Computed values

## HgPo (space group P3121), Cu substituting for Hg, 1 in 12
PET-MAD-S 1.6 (machine-learned potential) results
substitution energy E_sub: 0.60 eV

## MnCoGa₂ (space group I4/mmm, No. 139)
DFT-r2SCAN results
remark: doubtful: it relaxed to a cell whose proportions differ from the given one's by over 8%
DOS near EF (about ±0.4 eV): 0.389 states/eV per atom
highest spin moment of any atom: 3.568 Bohr magnetons